Simulation summary

1. wurtzite ZnO with Cd on 25% of the cation sites, (0001) film at 0% biaxial strain, one quasi-random Zn36Cd12O48 cell: r2SCAN+rVV10 (remark: not checked against measurements) thickness-mode electromechanical coupling coefficient kt² 10.9 %
2. Li and Ta co-doped wurtzite GaN (4.17% and 4.17% of cation sites, respectively), fully relaxed Ga₄₄Li₂Ta₂N₄₈ supercell, one special quasi-random structure: r²SCAN (remark: not checked against measurements) thickness-mode electromechanical coupling coefficient kt² 1.7 %
3. w-ZnS:Mg with Mg at 33.3% of cation sites, fully relaxed Zn₃₂Mg₁₆S₄₈ supercell, one special quasi-random structure: LDA (remark: not checked against measurements) thickness-mode electromechanical coupling coefficient kt² 1.5 %